{"compound": "TlRb2CsCl4", "space_group": "I4/mmm", "method": "TASK", "m_e* [mₑ]": 0.82}
{"compound": "Au3VS2Te2", "space_group": "Cmm2", "method": "PET-MAD-S 1.6 (machine-learned potential)", "bulk modulus K [GPa]": 36}